crystal	symmetry	system	functional	remark	result
cubic InP	F$\bar{4}$3m	lithium interstitial, q = +1, defect density 1×10²⁰ cm⁻³, RTA at 300 K, without phonon-carrier scattering	PBEsol (partly with r²SCAN force constants) + T-matrix and Boltzmann transport	the same calculation in r2SCAN missed its lab check on dopants that give free carriers; the defect's scattering is probably a little low	phonon frequency (below which 50% of the heat is carried) 1.3 THz; phonon mean free path (below which 50% of the heat is carried) 630 nm
gaseous AlH(OiPr)	-	name: hydrido(isopropoxo)aluminium	B2GP-PLYP-D3(BJ)//ωB97X-D3(BJ)	not checked against measurements	vertical ionization energy 7.58 eV; adiabatic ionization energy 6.62 eV; vertical electron affinity 0.70 eV; adiabatic electron affinity 1.06 eV; anion vertical detachment energy 1.42 eV
bixbyite In2O3	Ia-3	vacancy on O's site, neutral, 1e20 defects/cm³	HSE06 (partly with r²SCAN force constants) + T-matrix and Boltzmann transport	the same calculation in r2SCAN missed its lab check; a lower structure may have been missed; this charge state may not be the stable one	lattice thermal conductivity at 300 K (free paths limited by boundaries to 20 nm) 3.26 W/(m K); lattice thermal conductivity at 300 K (free paths limited by boundaries to 100 nm) 4.79 W/(m K); lattice thermal conductivity at 300 K (free paths limited by boundaries to 1000 nm) 7.53 W/(m K)
the asymmetric 26.5° grain boundary (7 -12 4)/(-13 -6 2) (Σ19) in fcc Ir	-	-	DFT-r2SCAN	-	radius of the largest interstitial hole, to the nearest nucleus 2.23 Å
the reaction CCHCHCO* → CCCHCO* + H* on Mo(110)	-	-	optB88-vdW//rev-vdW-DF2	the same calculation in rev-vdW-DF2 missed its lab check	activation barrier from the adsorbed reactant 1.18 eV
SiCl2 adsorbed on Si-terminated CoSi2(111) precovered with 16.1 Si per nm²	-	1.12 nm² cell	rev-vdW-DF2	-	shortest bond from adsorbate Si to surface Si 2.44 Å; Cl-Si bond length within the adsorbate 2.08 Å
W at the Mo(110)/TaN(0001) coincidence interface with N-terminated WC-type TaN	-	solute coverage 1 atom per 1.05 nm², 15:14 coincidence cell, 0.4° rotation, TaN strained 1.4% and -0.7%	DFT-r2SCAN	not checked against measurements; an idealized interface, with no sites tried inside the TaN; may not be fully relaxed; the fracture surfaces are metastable	free-surface segregation energy from a substitutional site in bulk Mo (negative if bound) (solute on the TaN fracture surface) -0.57 eV
CsCl-type AlIr	-	monocrystalline with (001) top facet, current flow along [100], zero surface specularity	r²SCAN + a Boltzmann size-effect model	not checked against measurements; its bulk resistivity comes from a calculation that missed its lab check	thin-film resistivity at 295 K (5 nm thick) 37.3 μΩ cm; thin-film resistivity at 295 K (10 nm thick) 21.4 μΩ cm; thin-film resistivity at 295 K (20 nm thick) 12.8 μΩ cm
amorphous Si4O5N2	-	reaction Si-O + NH3 → Si-NH2 + H-O of one molecule with one Si-O bond, at one 1.61 Å bond picked as typical, with the attacked Si bonded to 3 O and 1 N, and the leaving O to 2 Si at an angle of 149° to the bond	rev-vdW-DF2 on r²SCAN+rVV10 geometries	not checked against measurements; a learned potential made the glass	energy of the molecule beside the bond before it reacts (relative to the free gas and the empty glass) 0.39 eV
perovskite SrTiO3 with 1 In for Ti and 1 Ta for Ti in 4 formula units	-	lowest arrangement found, stress-free, space group P1, pseudocubic axes a ≤ b ≤ c, single domain at 0 K and fixed strain	DFT-PBEsol	the same calculation in r2SCAN+rVV10 missed its lab check; the cell is polar, so this may be a frozen ferroelectric's response; omits the quantum motion that keeps real SrTiO3 non-polar	permittivity between fields of ±1 MV/cm (along c) 76.4; polarization induced by 1 MV/cm (along c, in the stiffer sense) 6.07 μC/cm²; energy density stored at 1 MV/cm (along c, in the stiffer sense) 2.87 J/cm³; polarization induced by 1 MV/cm (along c, in the softer sense) 7.27 μC/cm²; energy density stored at 1 MV/cm (along c, in the softer sense) 3.57 J/cm³
isolated Sb⁰–La⁰ atom pair	-	head-on impact, CM-frame energies, lowest electronic state obtained	scalar-relativistic MP2	not checked against measurements	distance of closest approach (at 1 eV) 2.176 Å; distance of closest approach (at 3 eV) 2.088 Å; distance of closest approach (at 10 eV) 1.899 Å; distance of closest approach (at 30 eV) 1.639 Å; distance of closest approach (at 100 eV) 1.310 Å; distance of closest approach (at 300 eV) 1.018 Å
monoclinic HfO2	P21/c	Bi on Hf's site, charge -1, atom: Bi with 7 O at 2.17 to 2.49 Å, part of the defect	PBEsol ΔSCF on r²SCAN geometries	such values missed their lab check, which had only other elements; the frozen core may make Bi's shifts too large; less sure, as charge may have moved towards the hole	core-level Bi 4f binding-energy shift (relative to Bi on Hf's site at charge +1) -1.37 eV
amorphous In-Ga-Zn oxide (In:Ga:Zn = 4:2:3)	-	In atom (neighbours O at 2.05, 2.11, 2.12, 2.19 and 2.28 Å; nearest metal In at 3.06 Å; 4.38 Å from the defect) at an O vacancy (charge +1; the missing O was bonded to 1 In and 2 Ga; nearest metals Ga at 1.8 Å, In at 1.9 Å, Ga at 2.9 Å, In at 3.0 Å and Zn at 3.3 Å)	LAK on r²SCAN geometries	not checked against measurements; a learned potential made the glass; the isotropic part lacks core polarization; this form is never the stable one in HSE06	isotropic ¹¹⁵In hyperfine coupling 67.4 MHz; principal ¹¹⁵In hyperfine value (smallest in size) 64.4 MHz; principal ¹¹⁵In hyperfine value (middle in size) 64.8 MHz; principal ¹¹⁵In hyperfine value (largest in size) 73.0 MHz
a shorted capacitor of wurtzite Ga0.67Sc0.33N (0001) between N-ended TiN(111) electrodes	-	8 cation planes thick, ordered alloy with zigzag chains of the rarer cation, rock-salt TiN strained to fit the film, abrupt single-domain model, at the interface that the polarization points away from	r²SCAN+rVV10	not checked against measurements	distance from the film's outermost cations to the electrode's first plane 2.23 Å; buckling of the electrode's first plane 0.22 Å; Bader charge of the nearer half of the electrode -1.62 e/nm²; mean Bader charge of the film's outermost N -1.21 e; greatest height of the film's N beyond its outermost cations 0.81 Å
an isolated pair of neutral Rb and Ba atoms	-	lowest electronic state found, relative to the separate atoms	scalar-relativistic ωB97M-V	not checked against measurements	interaction energy (2.4 Å apart) 3.778 eV; interaction energy (2.6 Å apart) 2.358 eV; interaction energy (2.8 Å apart) 1.579 eV; interaction energy (3 Å apart) 1.125 eV; interaction energy (3.25 Å apart) 0.783 eV; interaction energy (3.5 Å apart) 0.460 eV
hydroxylated α-quartz SiO$_{2}$(0001) (9.7 geminal silanols/nm²)	-	ordered monolayer of the silanetriol C12H25F3O3Si (O-H* + R-Si(OH)3 → O-Si(OH)2R* + H2O, R = 12,12,12-trifluorododecyl), surface density 3.25 molecules per nm², 2 in each cell	BEEF-vdW on rev-vdW-DF2 geometries	this kind of calculation missed its lab check; such changes were mostly too negative; the silanes aren't cross-linked	change in work function on coating (the step in the vacuum level, with no band bending) 1.32 eV
gaseous CoCl	-	name: cobalt monochloride	ωB97X-D3(BJ)	-	zero-point energy 0.025 eV; harmonic wavenumber 402 cm-1
InGaZnO$_{4}$ in a low-density amorphous state at 4.75 g/cm³	-	O atom (bonded to 2 In and 2 Zn; 3.22 Å from the defect) at interstitial H (charge -1; as a hydroxyl; nearest metals Zn at 2.5 Å, In at 2.6 Å, Zn at 2.6 Å, In at 3.0 Å and Zn at 3.0 Å)	LAK on r²SCAN geometries	such values missed their lab check; a learned potential made the glass; it may ionize in a larger cell; metals trap two of the electrons, and in HSE06 such forms are almost never as stable as charge +1	quadrupole coupling C_Q of ¹⁷O 1.93 MHz
diamond cubic Si	Fd-3m	Pt on Si's site next to interstitial H, charge +1, Cs symmetry, local vibrational mode: the highest of 2, mainly a stretch of Pt-H	DFT-r2SCAN	the structure may be metastable in r2SCAN; may depend on the cell's size and k-points; the neighbours' giving way would lower it by roughly 2%	anharmonic fundamental wavenumber (along this mode alone) 1704 cm-1; anharmonic first-overtone wavenumber 3341 cm-1; anharmonic fundamental wavenumber (with D in place of H) 1222 cm-1; anharmonic H/D wavenumber ratio 1.394; anharmonic change of the wavenumber (from the harmonic one) -3.7 %
Sn-doped monoclinic Hf$_{0.5}$Zr$_{0.5}$O$_{2}$ (P21/c) with 6.25% of cation sites doped and uncompensated O vacancies on 1.56% of O sites	-	stress-free, Hf$_{15}$Zr$_{15}$Sn$_{2}$O$_{63}$ SQS supercell, one configuration	DFT-HSE06	not checked against measurements	shortest edge of the pseudocubic cell 5.128 Å; middle edge of the pseudocubic cell 5.185 Å; longest edge of the pseudocubic cell 5.322 Å
w-Al$_{0.83}$Sc$_{0.17}$N:Gd with Gd at 16.7% of cation sites	-	σ = 0, Al$_{32}$Sc$_{8}$Gd$_{8}$N$_{48}$ SQS (one configuration), lowest path found for P reversal of 48 f.u., no constraint on the path	HSE06 on r²SCAN+rVV10 geometries	4f levels left out	calculated band gap (at the transition state) 3.86 eV
B_Ta defect 4.0 Å beneath the Al-terminated (110) surface of Al$_{3}$Ta	-	B shifts off the site during geometry optimization	rev-vdW-DF2	-	height of B above the clean surface's top atoms -2.73 Å; displacement of B from the lattice site 1.56 Å; distance from B to the nearest Al 2.16 Å; distance from B to the nearest Ta 2.29 Å; Bader charge of B -2.32 e; largest displacement of a host atom 0.32 Å
w-AlN:Lu with Lu at 16.7% of cation sites	-	(0001) epitaxial film, biaxial strain of -1%, alloy modelled by one Al$_{40}$Lu$_{8}$N$_{48}$ SQS, spatially uniform P reversal passing through hexagonal BN-like layers	HSE06 on r²SCAN+rVV10 geometries	not checked against measurements	switching barrier 460.2 meV per formula unit
AlTi	P4/mmm	freestanding nanowire (growth direction [100], diameter 0.45 nm), indices of the four-atom cell, 4 atoms per repeat, as Al2Ti2	RPBE on rescaled r²SCAN geometries	not checked against measurements	excess energy over the bulk crystal (0 K) 1.705 eV/atom; excess energy per nominal surface area (0 K) 1.89 J/m²